DFT results

| crystal | system | method | remark | log10(kf/s⁻¹) at 200 °C | log10(kf/s⁻¹) at 300 °C | log10(kf/s⁻¹) at 400 °C |
|---|---|---|---|---|---|---|
| reaction Ru(PhEt)* → Ru(cyclo[C(CH2CH2)CHCHCHCHCH])* + H* on Ru(10-15) | PhEt: ethylbenzene | harmonic transition-state theory on r2SCAN+rVV10//rev-vdW-DF2 | the same calculation in rev-vdW-DF2 missed its lab check on barriers; an adsorbate's ring lies on the surface, and has nearly left its metal | 8.8 | 9.4 | 9.9 |